- α-cristobalite SiO$_{2}$(101) surface with 4.9 single silanol groups per nm², band of the Si-O stretch of O bonded to Hf and Si (mixed with the antisymmetric Hf-O stretch of O bonded to Hf and Si; the lower in wavenumber of 2 such; one mode per cell) at the reacting site after the step Hf-O-H* + SiCl4 → Hf-O-SiCl3* + HCl (earlier: HfCl4 binds at O-H and loses Cl as HCl, then H2O replaces the grafted group's Cl with OH, releasing HCl (three times)), computational cell 1.6 nm² in area: r²SCAN+rVV10 (remark: the product may have lower forms) mean length of the bonds involved in the stretch 1.603 Å, Cartesian force constant of the bonded pair projected onto the bond axis 28.5 eV/Å², weight of the assigned motion in the band 71 %
- β-Si$_{3}$N$_{4}$(0001) with 6.0 NH$_{2}$/nm² and 6.0 NH/nm², band of the symmetric C-H stretch of CH3 bonded to Si (2 modes per cell) at the reacting site after the step N-H* + SiMe2(NMe2)2 → N-SiMe2(NMe2)* + HNMe2, computational cell 1.5 nm² in area: DFT (PBEsol) (remark: the product may have lower forms) mean length of the bonds involved in the stretch 1.104 Å
- hydroxylated (0001) surface of α-Al$_{2}$O$_{3}$ at a bridging OH coverage of 15.3 nm⁻², band of the symmetric Si-C stretch of CH3 bonded to Si (one mode per cell) at the reacting site after the step O-H* + SiMe3(NMe2) → O-SiMe3* + HNMe2, computational cell 1.4 nm² in area: rev-vdW-DF2 (remark: the product may have lower forms) mean length of the bonds involved in the stretch 1.894 Å
- hydrogen-terminated Si(001) 2×1 surface, band of the Ge-H stretch of GeH2 bonded to two Si (the lower in wavenumber of 2 such; one mode per cell) at the reacting site before the step H* + H* → H2(g) (with both atoms from the first of two neighbouring top atoms that aren't dimerised (SiH-H and GeH-H); each site atom also has an outer H), computational cell 2.4 nm² in area: r²SCAN+rVV10 mean length of the bonds involved in the stretch 1.538 Å, Cartesian force constant of the bonded pair projected onto the bond axis 14.9 eV/Å²
- Ge(100)-(2×1), with one H on each dimer atom, band of the antisymmetric C-H stretch of CH3 bonded to C (6 modes per cell) at the reacting site after the step Ge-H* + Hf(NEtMe)4 → Ge-Hf(NEtMe)3* + HNEtMe, 1.3 nm² cell: r²SCAN+rVV10 (remark: the product may have lower forms) mean length of the bonds involved in the stretch 1.093 Å, Cartesian force constant of the bonded pair projected onto the bond axis 29.8 eV/Å²
- hydroxylated monoclinic HfO2(-111), with 2.3 terminal OH and 2.3 bridging OH per nm², band of the antisymmetric Hf-O stretch of O bonded to two Hf (mixed with the skeletal bend at Hf bonded to seven O; one mode per cell) at the reacting site after the step O-H* + Hf(OMe)4 → O-Hf(OMe)3* + MeOH, 1.3 nm² cell: rev-vdW-DF2 (remark: the product may have lower forms) mean length of the bonds involved in the stretch 1.943 Å
- (0001) face of 4H-SiC with each surface silicon capped by a single hydrogen atom, band of the symmetric Mo-O stretch of O bonded to Mo (one mode per cell) at the reacting site after the step Si-H* + MoO2Cl2 → Si-MoO2Cl* + HCl, computational cell 1.0 nm² in area: r²SCAN+rVV10 (remark: the product may have lower forms) mean length of the bonds involved in the stretch 1.680 Å, Cartesian force constant of the bonded pair projected onto the bond axis 50.2 eV/Å²